First-principles data

Within GFN1-xTB (tight binding), B2NAs in P-4m2 (-0.5% uniaxial strain along [001]) is found to have an energy difference ΔE with respect to the unstrained lattice of 0.252 meV per atom and a uniaxial stress σ (positive in tension) of -1.703 GPa.

Within PET-OMat-S (machine-learned potential), C5PbSi4 in #160 (-3.6% equibiaxial strain in (0001)) is found to have an energy difference ΔE with respect to the unstrained lattice of 43.85 meV per atom and an avg. in-plane stress (+ = tension) of -17.69 GPa.

Al2CoIr in #225 (-1% [111] uniaxial strain) was studied in MACE-MPA-0 (machine-learned potential), where its energy difference ΔE with respect to the unstrained lattice equals 1.352 meV per atom and its uniaxial stress σ (positive in tension) equals -3.429 GPa.

Within GFN1-xTB (tight binding), zinc-blende AlP in F-43m (-1.2% biaxial strain in the (110) plane) is found to have an energy difference ΔE with respect to the unstrained lattice of 2.782 meV per atom and an avg. in-plane stress (+ = tension) of -1.746 GPa.

Within MACE-MPA-0 (machine-learned potential), ordered Sn1.5Ge2.5C in #44 (+3% equibiaxial strain in (001)) is found to have an energy difference ΔE with respect to the unstrained lattice of 7.874 meV per atom and an avg. in-plane stress (+ = tension) of 1.984 GPa.

ordered In0.25Ga0.25Al0.5P in #111 (-1.2% [001] uniaxial strain) was studied in DFT (PBE), where its energy difference ΔE with respect to the unstrained lattice equals 0.766 meV per atom and its uniaxial stress σ (positive in tension) equals -0.887 GPa.

Within DFT (PBEsol), ordered PbS0.25Se0.75 in #139 (+0.75% [001] uniaxial strain) is found to have an energy difference ΔE with respect to the unstrained lattice of 0.614 meV per atom and a uniaxial stress σ (positive in tension) of 0.973 GPa.

Within PET-MAD-S 1.6+D3(BJ) (machine-learned potential), ordered In0.25Ga0.5Al0.25Se in #156 (+2% equibiaxial strain in (0001)) is found to have an energy difference ΔE with respect to the unstrained lattice of 6.812 meV per atom and an avg. in-plane stress (+ = tension) of 2.064 GPa.

VFeP2S6 in C2 (+2% biaxial strain in the (001) plane, other dimensions held) was studied in DFT (LDA) (remark: doubtful: it includes the strain energy of another functional's geometry), where its energy difference ΔE with respect to the unstrained lattice equals 33.18 meV per atom.

Within DFT (PBE), BaO6PbSn2 in #38 (-1.6% equibiaxial strain in (001)) is found to have an energy difference ΔE with respect to the unstrained lattice of 6.754 meV per atom and an avg. in-plane stress (+ = tension) of -4.641 GPa.

zincblende indium arsenide in #216 (+5.4% shear deformation between [001] and [110]) was studied in PBE+D3, where its energy difference ΔE with respect to the unstrained lattice equals 8.761 meV per atom and its shear stress component equals 1.807 GPa.

ordered HfS0.5Se1.5 in #156 (-0.5% equibiaxial strain in (0001)) was studied in MACE-MPA-0+D3(BJ) (machine-learned potential), where its energy difference ΔE with respect to the unstrained lattice equals 0.508 meV per atom and its avg. in-plane stress (+ = tension) equals -0.707 GPa.

Within MACE-MPA-0 (machine-learned potential), FeMoNi2 in #47 (+3% equibiaxial strain in (001)) is found to have an energy difference ΔE with respect to the unstrained lattice of 24.45 meV per atom and an avg. in-plane stress (+ = tension) of 10.37 GPa.

Within DFT (PBEsol), four-layer hexagonal barium ruthenate (+1.5% equibiaxial strain in (0001)) is found to have an energy difference ΔE with respect to the unstrained lattice of 4.304 meV per atom and an avg. in-plane stress (+ = tension) of 3.563 GPa.

ordered Sn0.25Si0.75 in #42 (+0.75% equibiaxial strain in (010)) was studied in GFN1-xTB (tight binding), where its energy difference ΔE with respect to the unstrained lattice equals 0.959 meV per atom and its avg. in-plane stress (+ = tension) equals 0.805 GPa.

Within DFT (PBEsol), copper aluminum oxide in #33 (+3% equibiaxial strain in (010)) is found to have an energy difference ΔE with respect to the unstrained lattice of 9.434 meV per atom and an avg. in-plane stress (+ = tension) of 4.881 GPa.